Simulation summary

Crystal	Symmetry	Method	Remark	Mixing enthalpy with respect to R3m MgHgZn₂S₄ and R3m MgHgCd₂S₄ [meV/atom]
Mg2Hg2Zn3CdS8	Pm	PBE0	doubtful: it includes the strain energy of another functional's geometry	2.483